Calculated properties

| Crystal | Space group | System | Theory | Calculated minimum direct band gap [eV] | measured |
|---|---|---|---|---|---|
| ordered Cd$_{0.75}$Zn$_{0.25}$S$_{0.75}$Se$_{0.25}$ | R3m | +1.6% isotropic strain within the (10$\bar{1}$0) plane | HSE06 | 2.036 | - |
| ordered Ga$_{0.875}$Al$_{0.125}$As | P3m1 | - | PW91 | 0.581 | - |
| LiNbO3-type magnesium metastannate | - | pressure: 5 GPa | r²SCAN+D3(BJ)-ATM+SOC | 3.571 | - |
| carborundum | R$\bar{3}$m | ε_[11$\bar{2}$0] = -1.6%, uniaxial | PBE | 1.664 | unstrained SiC (3C, F-43m): smallest direct gap = 6.0 eV (298 K) |
| MgPbO$_{2}$ | P4/nmm | +1.6% [001] uniaxial strain, lateral dimensions fixed | HSE06@PBE | 2.855 | - |
| Sc$_{3}$In$_{3}$AlN$_{7}$ | Cm | - | r2SCAN | 1.760 | - |
| tetragonal hafnium(IV) oxide | - | -3% (110) biaxial strain, out-of-plane dimension fixed | revPBE | 4.752 | unstrained HfO2 (phase not stated): smallest direct gap = 5.9 eV |
| ordered PbZr$_{0.5}$Ti$_{0.5}$O$_{3}$ | P4mm | ε_[001] = -1%, uniaxial | HSE03 | 3.925 | - |